DFT results

a-InGaO (In:Ga = 3:1), O atom (of a hydroxyl; neighbours Ga at 1.90 Å (which has 3 O), In at 2.09 Å (6 O); H at 0.972 Å; 0.97 Å from the defect) at interstitial H (charge -1; as a hydroxyl; nearest metals Ga at 2.5 Å, In at 2.6 Å, In at 2.9 Å, Ga at 3.0 Å and In at 3.1 Å); HSE06 on r2SCAN geometries (remark: such values missed their lab check; a learned potential made the glass; metals trap two of the electrons, and in HSE06 such forms are almost never as stable as charge +1; the sign means little, as η is near 1); oxygen-17 quadrupolar coupling C_Q 7.03 MHz; η (EFG) 0.85
amorphous In-Ga-Zn-O (In:Ga:Zn = 10:1:1), O atom (bonded to 4 In; 3.49 Å from the defect) at interstitial H (charge +1; as a hydroxyl; nearest metals In at 2.5 Å, In at 2.7 Å, Zn at 2.7 Å, In at 2.9 Å and In at 3.1 Å); LAK on r2SCAN geometries (remark: such values missed their lab check; a learned potential made the glass); oxygen-17 quadrupolar coupling C_Q -2.32 MHz
amorphous In-Ga-Zn-O (In:Ga:Zn = 4:1:1), O atom (bonded to 3 In; 3.09 Å from the defect) at interstitial H (charge -1; as a hydroxyl; nearest metals Ga at 2.5 Å, Zn at 2.7 Å, In at 2.7 Å, Zn at 3.1 Å and In at 3.2 Å); DFT-r2SCAN (remark: such values missed their lab check; a learned potential made the glass; it may ionize in a larger cell; metals trap two of the electrons, and in HSE06 such forms are almost never as stable as charge +1); oxygen-17 quadrupolar coupling C_Q 5.72 MHz; η (EFG) 0.24
amorphous-phase InGaZnO4, O atom (bonded to 1 In, 1 Ga and 2 Zn; 2.89 Å from the defect) at interstitial H (charge +1; as a hydroxyl; nearest metals In at 2.5 Å, Ga at 2.6 Å, Ga at 2.7 Å, Zn at 2.7 Å and In at 3.0 Å); HSE06 on r2SCAN geometries (remark: such values missed their lab check; a learned potential made the glass); oxygen-17 quadrupolar coupling C_Q 2.06 MHz
amorphous In-Zn oxide (In:Zn = 2:1), O atom (bonded to 3 In and 1 Zn; to 3 In without the defect; 3.42 Å from the defect) at an O vacancy (charge +2; the missing O was bonded to 3 In and 1 Zn; nearest metals Zn at 1.9 Å, In at 2.3 Å, In at 2.6 Å, In at 2.7 Å and In at 3.2 Å); DFT-r2SCAN (remark: such values missed their lab check; a learned potential made the glass); oxygen-17 quadrupolar coupling C_Q 3.89 MHz; η (EFG) 0.19
amorphous In-Ga-Zn-O (In:Ga:Zn = 1:1:2), O atom (neighbours Zn at 1.98 Å (which has 4 O), In at 2.12 Å (4 O), In at 2.12 Å (6 O), In at 2.35 Å (5 O); 3.92 Å from the defect) at interstitial H (charge -1; as H on metal; nearest metals In at 1.8 Å, In at 1.9 Å, Zn at 2.2 Å, Zn at 2.9 Å and Zn at 3.2 Å); HSE06 on r2SCAN geometries (remark: such values missed their lab check; a learned potential made the glass; usually not the lowest form at this charge; includes a lasting rearrangement of the glass; the sign means little, as η is near 1); oxygen-17 quadrupolar coupling C_Q 2.80 MHz; η (EFG) 0.99
amorphous In-Ga-Zn-O (In:Ga:Zn = 3:1:2), O atom (bonded to 4 In; to 4 In and 1 Zn without the defect; 3.76 Å from the defect) at an O vacancy (charge +2; the missing O was bonded to 3 In and 1 Ga; nearest metals Ga at 2.2 Å, In at 2.3 Å, In at 2.4 Å, In at 2.5 Å and Zn at 3.2 Å); HSE06 on r2SCAN geometries (remark: such values missed their lab check; a learned potential made the glass); oxygen-17 quadrupolar coupling C_Q 1.63 MHz
amorphous-phase Ga2O3, O atom (bonded to 3 Ga; 2.46 Å from the defect) at interstitial H (charge +1; as a hydroxyl; nearest metals Ga at 2.3 Å, Ga at 2.4 Å, Ga at 2.4 Å, Ga at 2.8 Å and Ga at 3.0 Å); LAK on r2SCAN geometries (remark: such values missed their lab check; a learned potential made the glass); oxygen-17 quadrupolar coupling C_Q 5.38 MHz
a-GaZnO (Ga:Zn = 2:1), O atom (bonded to 2 Ga and 1 Zn; 2.83 Å from the defect) at an O vacancy holding one H (charge -1; as H on metal; the missing O was bonded to 2 Ga and 1 Zn; nearest metals Ga at 1.4 Å, Zn at 1.5 Å, Ga at 2.1 Å, Zn at 3.1 Å and Ga at 3.3 Å); HSE06 on r2SCAN geometries (remark: such values missed their lab check; a learned potential made the glass; metals trap two of the electrons, and in HSE06 such forms are almost never as stable as charge +1); oxygen-17 quadrupolar coupling C_Q 5.07 MHz
amorphous-phase In2O3, O atom (bonded to 3 In; 2.37 Å from the defect) at an O vacancy holding two H (charge 0; as two H on metals; the missing O was bonded to 4 In; nearest metals In at 2.0 Å, In at 2.1 Å, In at 2.9 Å, In at 3.2 Å and In at 3.6 Å); LAK on r2SCAN geometries (remark: such values missed their lab check; a learned potential made the glass; the structure isn't a minimum in HSE06); oxygen-17 quadrupolar coupling C_Q 3.70 MHz
amorphous In-Ga-Zn oxide (In:Ga:Zn = 1:2:1), O atom (bonded to 2 Ga; 3.09 Å from the defect) at an O vacancy (charge 0; the missing O was bonded to 3 Ga; nearest metals Ga at 1.6 Å, Ga at 1.6 Å, Ga at 2.4 Å, Ga at 3.2 Å and Zn at 3.4 Å); LAK on r2SCAN geometries (remark: such values missed their lab check; a learned potential made the glass); oxygen-17 quadrupolar coupling C_Q -5.23 MHz
a-InZnO (In:Zn = 1:5), O atom (bonded to 1 In and 3 Zn; 3.91 Å from the defect) at interstitial H (charge -1; as a hydroxyl; nearest metals Zn at 2.3 Å, Zn at 2.3 Å, In at 2.5 Å, Zn at 2.6 Å and Zn at 2.6 Å); HSE06 on r2SCAN geometries (remark: such values missed their lab check; a learned potential made the glass; it may ionize in a larger cell; metals trap two of the electrons, and in HSE06 such forms are almost never as stable as charge +1; includes a lasting rearrangement of the glass; the sign means little, as η is near 1); oxygen-17 quadrupolar coupling C_Q -1.50 MHz